{"compound": "CGe2Si2Sn", "space_group": "Cm", "system": "(010) slab, 7.4 Å thin film", "method": "PBE+D3(BJ)", "remark": "doubtful: it includes the strain energy of another functional's geometry", "surface energy [J/m²]": 0.9}
{"compound": "CoNi2Si6", "space_group": "I4/mmm", "system": "(100) slab, 3.8 Å thin film", "method": "r2SCAN", "remark": "doubtful: it includes the strain energy of another functional's geometry", "surface energy [J/m²]": 1.6}
{"compound": "Ag", "space_group": "Fm-3m", "system": "(111) surface, 9.6 Å film", "expt.": "Ag (Fm-3m): mean surface energy = 1.14 J/m² (crystal-vapour)", "method": "r²SCAN+rVV10", "remark": "doubtful: it includes the strain energy of another functional's geometry", "surface energy [J/m²]": 1.1}
{"compound": "AlGaLi2O4", "space_group": "C2/m", "system": "(010) slab, 7.2 Å thin film", "method": "LDA", "remark": "doubtful: it includes the strain energy of another functional's geometry", "surface energy [J/m²]": 2.2}
{"compound": "HgTe", "space_group": "F-43m", "system": "(110) slab, 4.7 Å thin film", "method": "PBE", "surface energy [J/m²]": 0.1}
{"compound": "NbW4", "space_group": "R-3m", "system": "(0001) slab, 13.9 Å thin film", "method": "MACE-MPA-0 (machine-learned potential)", "surface energy [J/m²]": 3.9}
{"compound": "Al3As5In2", "space_group": "I-4m2", "system": "(100) slab, 6.2 Å thin film", "method": "PBEsol", "surface energy [J/m²]": 0.7}
{"compound": "FeNi", "space_group": "R-3m", "system": "(10-10) slab, 3.6 Å thin film", "method": "LDA", "remark": "doubtful: it includes the strain energy of another functional's geometry", "surface energy [J/m²]": 3.1}
{"compound": "AlN2Sc", "space_group": "R-3m", "system": "(11-20) slab, 9.1 Å thin film", "method": "PET-OMat-S (machine-learned potential)", "surface energy [J/m²]": 2.5}
{"compound": "SSeZn2", "space_group": "R3m", "system": "(11-20) slab, 4.0 Å thin film", "method": "PBE", "surface energy [J/m²]": 0.3}
{"compound": "NiCu5", "space_group": "C2/m", "system": "(010) surface, 7.2 Å film", "method": "EAM (force field)", "surface energy [J/m²]": 1.6}
{"compound": "NiPdSi", "space_group": "P-62m", "system": "(10-10) slab, 10.7 Å thin film", "method": "PBE", "surface energy [J/m²]": 1.7}